{"formula": "pristine (111) facet of Au", "case": "ordered monolayer of the carboxylic acid C13H10O2 (R-COOH → RCOO* + ½ H2, R = biphenyl-4-yl), 4.58 molecules per nm², 2 per cell", "xc": "optB88-vdW on rev-vdW-DF2 geometries", "remark": "not checked against measurements; without the herringbone reconstruction", "monolayer formation energy per molecule from the uncoated substrate and the vapor (negative values favorable) [eV]": -0.77}
{"formula": "gas-phase dissociation Mg(tBu)2⁻ → Mg(tBu) + tBu⁻", "xc": "ωB97M-V//ωB97X-D3(BJ)", "remark": "not checked against measurements", "energy change on dissociation at 0 K [eV]": 2.43}
{"formula": "α-cristobalite SiO2(101) with 4.9 single silanols per nm²", "case": "band of the scissor of CH2 bonded to C and Zn (one mode per cell) at the reacting site after the step Hf-O-H* + ZnEt2 → Hf-O-ZnEt* + C2H6 (earlier: HfCl4 binds at O-H and loses Cl as HCl, then H2O replaces the grafted group's Cl with OH, releasing HCl (three times)), 1.6 nm² cell", "xc": "GGA-PBEsol", "remark": "such values missed their lab check in r2SCAN+rVV10; another conformer than in r2SCAN+rVV10; the product may have lower forms", "ω_harm [cm^-1]": 1382}
{"formula": "cubic SrTiO3", "sg": "Pm-3m", "case": "Re on Sr's site", "xc": "DD-RSH-CAM", "remark": "spin-orbit coupling matters here, and is left out; less sure for a partly filled d or f shell", "transition level (4+/2+) above Ev [eV]": 2.68, "transition level (4+/2+) below Ec [eV]": 1.59, "double donor level (2+/+) above Ev [eV]": 3.65, "double donor level (2+/+) below Ec [eV]": 0.62}
{"formula": "V₂N", "sg": "P3̄1m", "case": "Bi_{N} center, the lowest of the inequivalent sites, rich limits set by the pure elements or spontaneous vacancies, ignoring other compounds", "xc": "PBEsol on r2SCAN geometries", "remark": "not checked against measurements", "heat of solution of bulk bismuth at the V-rich limit [eV]": 7.64, "heat of solution of bulk bismuth at the N-rich limit [eV]": 11.01}
{"formula": "interstitial Pd inside the layer in free-standing monolayer 2H-MoSe2", "xc": "HSE", "thermodynamically stable charge state with the Fermi level at mid-gap [e]": 0.00, "maximum stable defect charge q_max [e]": 1, "stable charge state, min. [e]": -1}
{"formula": "scission of the Si-N bond of Si(NHSiH₃)₂(NH₂)-NHSiH₃ (a Si3N4 model cluster) by H₂F₃⁻ in aqueous solution", "case": "3 further explicit waters, etchant at 1 mol/L, associative path", "xc": "ωB97M-V/SMD//B3LYP-D4", "remark": "this method missed its lab check; the change with temperature is unreliable; probably overstates the barrier, as another protonated group would leave first; ωB97M-V's Si-N barriers are far below those from measured etch rates", "largest free energy barrier at 80 °C measured from the reactants or any preceding minimum [kJ mol⁻¹]": 39.6, "common logarithm of the transition-state theory (TST) rate per bond per second in 1 molar etchant at 80 °C": 7.0}
{"formula": "ordered Ga₀.₅Al₀.₅Sb", "sg": "P4̄m2", "case": "Ag_{Al} center, an ordered alloy", "xc": "DD-RSH-CAM", "nearest-neighbour Ag–Sb distance, charge state -1 [Å]": 2.68, "displacement of Ag from the lattice site in charge state -1 [Å]": 0.01, "nearest-neighbour Ag–Sb distance, charge state -2 [Å]": 2.68, "displacement of Ag from the lattice site in charge state -2 [Å]": 0.01}
{"formula": "•In≡P2O dangling bond with an added H, near the HfO₂/InP(001) interface with In termination", "case": "1.0 Å into the InP from interface 2, the lower cation-terminated (001) face of InP against HfO2", "xc": "r²SCAN", "remark": "one site in one model; the carrier is trapped on other atoms nearby; a lower structure may be missing; a form with H as a separate proton is probably lower; not checked against measurements", "dissociation energy for release of a free H atom, defect charge q = 0 in both initial and final states [eV]": 2.47}
{"formula": "short-circuited Ir(111)/Hf₀.₅Zr₀.₅O₂(111)/Ir(111) capacitor with the film in the ferroelectric Pca2_1 phase", "case": "6 cation planes thick, ordered alloy, fcc Ir strained to fit the film, abrupt single-domain model, polarization counted from cubic fluorite, with 1 O added for each outermost cation at its top interface, polarized toward the top interface", "xc": "r2SCAN+rVV10", "remark": "the same calculation in HSE06 missed its lab check", "Schottky barrier for electrons ΦBn (P away from the contact) [eV]": 2.22, "n-type Schottky barrier with polarisation pointing towards the interface [eV]": 3.17, "hole barrier height for polarization directed away from the interface [eV]": 2.37, "p-type Schottky barrier with polarisation pointing towards the interface [eV]": 1.42}
{"formula": "protonolysis reaction PtH₃F₃(g) + H₂(g) → PtH₄F₂(g) + HF(g)", "xc": "CCSD(T)//ωB97X-D3(BJ)", "remark": "the same calculation in ωB97M-V missed its lab check on transition metals' reaction enthalpies; a species has a lower, rearranged form; strong spin-orbit coupling is left out; a species is a high-lying triplet, not what would really form", "heat of reaction ΔH at 298 K [kJ mol⁻¹]": -127.5}
{"formula": "the gas-phase ligand exchange Nb(C2H5)F4 + Zn(C2H5)2 → Nb(C2H5)2F3 + Zn(C2H5)F", "xc": "ωB97M-V//ωB97X-D3(BJ)", "remark": "not checked against measurements; the saddle lies below the separated products", "activation enthalpy at 298 K relative to the separated reactants on the singlet surface [kJ mol⁻¹]": -11.8}
{"formula": "Si₂H₆(ads) on the mixed Ni–Si termination of NiSi(010) (unit cell edges b < a < c)", "xc": "detailed balance with unit sticking on RPBE//rev-vdW-DF2", "remark": "the same calculation in rev-vdW-DF2 missed its lab check on binding energies; an adsorbate has partly split", "log₁₀ of the desorption rate coefficient in s⁻¹ at 200 °C": 12.3, "log₁₀ of the desorption rate coefficient in s⁻¹ at 300 °C": 13.2, "log₁₀ of the desorption rate coefficient in s⁻¹ at 400 °C": 13.8}
{"formula": "non-crystalline In-Zn oxide of metal composition In:Zn = 5:1", "case": "O atom (bonded to 4 In; 2.89 Å from the defect) at an O vacancy holding one H (charge +1; as H on metal; the missing O was bonded to 3 In; nearest metals In at 1.9 Å, In at 2.0 Å, In at 2.1 Å, In at 3.6 Å and In at 3.7 Å)", "xc": "r²SCAN", "remark": "not checked against measurements; a learned potential made the glass; without the cell's charged background, about 0.2 eV higher per unit of positive charge; with the core hole its sign may differ", "O 1s binding energy shift without final-state effects, relative to the O average in the defect-free film [eV]": 0.35, "ΔEB(O 1s, initial state) with respect to the same site in the defect-free cell [eV]": 0.22}
{"formula": "non-crystalline In-Ga oxide of metal composition In:Ga = 1:5", "case": "Ga atom (with a share of the trapped electrons; neighbours O at 1.90, 1.90 and 1.91 Å; nearest metal In at 2.65 Å; 1.7 Å from the defect) at an O vacancy holding one H (charge -1; as H on metal; the missing O was bonded to 1 In and 2 Ga; nearest metals Ga at 1.7 Å, In at 1.8 Å, Ga at 2.2 Å, Ga at 3.2 Å and Ga at 3.3 Å)", "xc": "r²SCAN", "remark": "such values missed their lab check; a learned potential made the glass; metals trap two of the electrons, and in HSE06 such forms are almost never as stable as charge +1; the sign means little, as η is near 1", "nuclear quadrupole coupling constant C_Q of ⁷¹Ga [MHz]": -16.1, "quadrupolar asymmetry parameter ηQ": 0.94}
{"formula": "hexagonal La₂O₃", "case": "Co_{La} center, charge +2, spin 3, about Cs symmetry, nucleus: O with 1 Co at 1.79 Å and 3 La at 2.60 to 2.77 Å, 1.79 Å from the atom with the most spin, mean of 2 alike", "xc": "HSE", "remark": "a lower, rearranged state exists", "oxygen-17 hyperfine interaction tensor eigenvalue closest to zero [MHz]": -8.16, "oxygen-17 hyperfine interaction tensor eigenvalue with the middle absolute value [MHz]": -13.9, "largest-magnitude principal value of the ¹⁷O hyperfine tensor [MHz]": -15.2, "core-polarization contribution to the ¹⁷O isotropic hyperfine coupling constant [MHz]": 11.3}
{"formula": "RuSi", "sg": "Pm3̄m", "case": "under a constant hydrostatic tension of 2 GPa, in tension along [100], other stresses relaxed, stress and strain counted from the hydrostatic state", "xc": "r²SCAN", "remark": "past the first instability in r2SCAN", "lateral strain ε_lat parallel to [010] at 8.8% axial extension [%]": -1.9, "lateral strain ε_lat parallel to [010] at 10% axial extension [%]": -2.3, "lateral strain ε_lat parallel to [010] at 10.9% axial extension [%]": -2.6, "lateral strain ε_lat parallel to [010] at 12.5% axial extension [%]": -3.2, "lateral strain ε_lat parallel to [010] at 15% axial extension [%]": -4.2}
{"formula": "zinc-blende GaSb", "sg": "F4̄3m", "case": "V_{Ga}–V_{Sb}, charge 0, atom: Sb with 4 Ga at 2.62 to 2.69 Å, 4.4 Å from the defect", "xc": "HSE06 ΔSCF on r2SCAN geometries", "remark": "such values missed their lab check, which had only other elements; one k-point can split like atoms by about 0.3 eV", "Sb 3d core-level shift (CLS) referenced to the ideal bulk crystal [eV]": 0.25}
{"formula": "pristine (010) facet of β-phase Ga₂O₃", "case": "O atom (bonded to H and C; donating an H bond to O) of intact adsorbed acetic acid, coverage 0.73 per nm²", "xc": "HSE06 ΔSCF on r2SCAN+rVV10 geometries", "remark": "its lab check passed, but had no case like this; the surface is metastable, as it has a lower form; at best metastable, as a reacted form is lower; a bond of the surface opens", "O 1s BE (vs. E_vac of the adsorbate-free surface, one-point calibration to experiment) [eV]": 537.48, "O 1s binding energy shift relative to the substrate peak [eV]": 1.19}
{"formula": "amorphous InGaZnO_x (In/Ga/Zn molar ratio 4/2/3)", "case": "O atom (bonded to 2 In and 2 Zn; 3.15 Å from the defect) at an O vacancy holding one H (charge -1; as H on metal; the missing O was bonded to 3 In and 1 Zn; nearest metals In at 2.0 Å, In at 2.0 Å, Zn at 2.3 Å, In at 2.7 Å and Zn at 3.2 Å)", "xc": "LAK on r2SCAN geometries", "remark": "such values missed their lab check; a learned potential made the glass; it may ionize in a larger cell; metals trap two of the electrons, and in HSE06 such forms are almost never as stable as charge +1", "C_Q(¹⁷O) [MHz]": 2.07}
{"formula": "ordered Hf₀.₅Zr₀.₅O₂", "sg": "Pc", "case": "F_{O}–Ti_{Hf}, polar orthorhombic phase, Hf and Zr in alternate (001) planes, charge -1, spin 1, on the O site with 2 Hf and 1 Zr at a mean 2.11 Å, about C1 symmetry, nucleus: Zr with 7 O at 2.05 to 2.26 Å, 3.89 Å from the atom with the most spin", "xc": "PBEsol on HSE06 geometries", "remark": "hardly checked against measurements for such a metal; the isotropic part is numerically unsure by about 3 MHz; the isotropic part lacks core polarization", "⁹¹Zr isotropic hyperfine coupling constant [MHz]": -1.25}
{"formula": "amorphous InGaZnO_x (In/Ga/Zn molar ratio 3/2/1)", "case": "O atom (bonded to 1 In, 1 Ga and 1 Zn; 3.02 Å from the defect) at interstitial H (charge +1; as a hydroxyl; nearest metals Ga at 2.4 Å, Ga at 2.6 Å, Ga at 2.6 Å, In at 2.6 Å and In at 2.9 Å)", "xc": "r²SCAN", "remark": "such values missed their lab check; a learned potential made the glass", "C_Q(¹⁷O) [MHz]": 6.56, "quadrupolar asymmetry parameter ηQ": 0.56}
{"formula": "fluorine-doped In₂O₃ (Ia-3) containing 4.8×10²⁰ cm⁻³ of substitutional F_O (1.04% of that sublattice)", "case": "periodic array of neutral dopants, at the undoped r2SCAN lattice", "xc": "r²SCAN", "remark": "not checked against measurements", "mean stress-free linear lattice strain [%]": 0.112, "dopant lattice expansion coefficient β = (Δa/a)/N [Å^3]": 2.35, "computed ΔEg from dopant-induced strain only [eV]": -0.019}
{"formula": "Mo", "sg": "Im-3m", "case": "randomly placed W atoms on Mo sites, 6.0 per 100 lattice sites", "xc": "r2SCAN on PBEsol geometries", "Fermi-level DOS per atom [states/(eV atom)]": 0.51}
{"formula": "displacement of one H₂O from aqueous [V(H₂O)₆]³⁺ by SO₄²⁻ to form [V(SO₄)(H₂O)₅]⁺", "case": "ligand, in any protonation state: sulfate", "xc": "r2SCAN-D4/SMD//B3LYP-D4 with 12 explicit outer waters", "remark": "the same calculation in ωB97M-V/SMD missed its lab check; the method's mean absolute error on like measurements is 2.9 log units", "log10 of the stability constant at 25 °C": 6.9}
{"formula": "amorphous InGaZnO_x (In/Ga/Zn molar ratio 2/3/1)", "case": "O atom (bonded to 1 In, 1 Ga and 1 Zn; 3.14 Å from the defect) at an O vacancy (charge +2; the missing O was bonded to 1 In and 2 Ga; nearest metals In at 1.9 Å, Ga at 2.5 Å, Ga at 2.6 Å, Ga at 3.0 Å and Ga at 3.3 Å)", "xc": "LAK on r2SCAN geometries", "remark": "such values missed their lab check; a learned potential made the glass", "C_Q(¹⁷O) [MHz]": -2.09}
{"formula": "reaction Ir(MeCp)(cod)* + O* → Ir(cod)* + cyclo[C(CH3)CH(O)CHCHCH]* on Ir(100)", "case": "cod: 1,5-cyclooctadiene", "xc": "harmonic transition-state theory on r2SCAN+rVV10//rev-vdW-DF2", "remark": "the same calculation in rev-vdW-DF2 missed its lab check on barriers; the path may rise further; only an estimate, as no saddle converged", "base-10 logarithm of the per-site forward rate constant in s⁻¹ at 200 °C and unit coverages": 13.0, "base-10 logarithm of the per-site forward rate constant in s⁻¹ at 300 °C and unit coverages": 13.1, "base-10 logarithm of the per-site forward rate constant in s⁻¹ at 400 °C and unit coverages": 13.1, "300 °C reverse rate constant per site at unit coverages, log10(k/s⁻¹)": -17.2}
{"formula": "HBr/Y₂O₃(111) (bixbyite phase, coverage 9.3 nm⁻², clean starting surface)", "case": "1.94 nm² cell", "xc": "RPBE//r2SCAN+rVV10", "remark": "a rebuilt layer, which a real surface needn't reach", "vacuum-level shift ΔE_vac from the unmodified surface, with the slab-interior potential as reference [eV]": 1.34}
{"formula": "oxidation of the Si-Si bond in the silicon cluster model SiH₂(SiH₃)-SiH₃ by H₂O₂ in aqueous solution", "case": "1 further explicit water, etchant at 1 mol/L, multistep oxidation", "xc": "PBE0-D3(BJ)/SMD//B3LYP-D4", "remark": "this method missed its lab check; the change with temperature is unreliable", "common logarithm of the transition-state theory (TST) rate per bond per second in 1 molar etchant at 80 °C": -9.1}
{"formula": "bare, unpassivated (0001) surface of the α polymorph of Al₂O₃", "case": "surface O atom (bonded to 3 Al, and to Ti of the adsorbate; 0.1 Å below the adsorbate-free surface's top heavy atom; O-Al 1.83 to 2.07 Å, O-adsorbate Ti 1.97 Å; one of 2 alike) beside intact adsorbed TiBr4, coverage 0.73 per nm²", "xc": "PBEsol ΔSCF on r2SCAN+rVV10 geometries", "remark": "its lab check passed, but had no case like this; partly dissociated, with a bond stretched by over 18%", "O 1s BE (vs. E_vac of the adsorbate-free surface, one-point calibration to experiment) [eV]": 536.38, "O 1s binding energy shift relative to the substrate peak [eV]": 0.92}
{"formula": "hydrogenated amorphous silicon carbide (a-SiC:H, 42 at.% H, Si₄₀C₄₄H₆₀ cell)", "case": "reaction Si-C + H2S → Si-SH + H-C of one molecule with one Si-C bond, at one 1.9 Å bond picked as typical, with the attacked Si bonded to 4 C, and the leaving C to 2 H and 2 Si at angles of 106°, 108° and 109° to the bond", "xc": "rev-vdW-DF2 on r2SCAN+rVV10 geometries", "remark": "not checked against measurements; the glass is a bond-switching model", "pre-reactive complex energy relative to the separated reactants (free molecule and empty glass) [eV]": 0.54}
{"formula": "one Br atom on free-standing monolayer h-BN with a single B vacancy whose 3 rim atoms are replaced by O", "case": "at the transition state for passing through", "xc": "r2SCAN+rVV10", "remark": "bonds of the sheet break open", "net magnetic moment [μ_B]": 1}